With r2SCAN+rVV10, we obtain for ScNiBi(110) [F-43m] with a VB2(10-12) [P6/mmm] overlayer a shortest distance across of 2.00 Å and an interface dipole of -0.05 eV.

Calculations on BaZnOS(001) [Cmcm] with a NiSi2(111) [Fm-3m] overlayer with r2SCAN+rVV10 yield a shortest distance across of 2.17 Å and an interface dipole of 0.76 eV.

Calculations on MgAl2O4(100) [Fd-3m] with a CaGeN2(001) [I-42d] overlayer with r2SCAN+rVV10 yield a shortest distance across of 1.85 Å.

Calculations on Gd2O3(110) [Ia-3] with a ZrB2(10-11) [P6/mmm] overlayer with r2SCAN+rVV10 yield a shortest distance across of 1.48 Å and an interface dipole of 2.65 eV.

Calculations on AgAlSe2(101) [I-42d] with a Pd7Se2(001) [P21/c] overlayer with r2SCAN+rVV10 yield a shortest distance across of 2.40 Å and an interface dipole of -0.25 eV.

With r2SCAN+rVV10, we obtain for Ga7Te10(01-12) [R32] with a PrH2(111) [Fm-3m] overlayer a shortest distance across of 2.96 Å and an interface dipole of -1.73 eV.

Calculations on NaMgF3(001) [Pnma] with a RuAl(100) [Pm-3m] overlayer with r2SCAN+rVV10 yield a shortest distance across of 2.16 Å and an interface dipole of 0.63 eV.

Calculations on GeO2(10-11) [P3121] with a C(110) [Fd-3m] overlayer with r2SCAN+rVV10 yield a shortest distance across of 1.35 Å.

With r2SCAN+rVV10, we obtain for Ca2Sn(001) [Pnma] with an YNi2(100) [Fd-3m] overlayer a shortest distance across of 2.49 Å and an interface dipole of 1.16 eV.

With r2SCAN+rVV10, we obtain for GaGeTe(0001) [R-3m] with a TmAu(110) [Pm-3m] overlayer a shortest distance across of 2.91 Å and an interface dipole of -0.58 eV.

Calculations on ZnS(110) [F-43m] with a MoO2(10-1) [P21/c] overlayer with r2SCAN+rVV10 yield a shortest distance across of 2.39 Å and an interface dipole of -0.01 eV.

With r2SCAN+rVV10, we obtain for CuBS2(101) [I-42d] with a Ta5N6(10-10) [P63/mcm] overlayer a shortest distance across of 1.99 Å and an interface dipole of -0.29 eV.

With r2SCAN+rVV10, we obtain for SiO2(101) [P41212] with a CuAu3(111) [Pm-3m] overlayer a shortest distance across of 1.93 Å and an interface dipole of -2.44 eV.

With r2SCAN+rVV10, we obtain for Fd-3m LaRh2(110) on Pnma CaTiO3(100) a shortest distance across of 2.25 Å and an interface dipole of -0.28 eV.

With r2SCAN+rVV10, we obtain for SiB3(010) [Imma] with a Sn(110) [I41/amd] overlayer a shortest distance across of 2.27 Å and an interface dipole of -1.49 eV.

With r2SCAN+rVV10, we obtain for SiGe(110) [F-43m] with an YPt3(110) [Pm-3m] overlayer a shortest distance across of 2.24 Å and an interface dipole of 0.27 eV.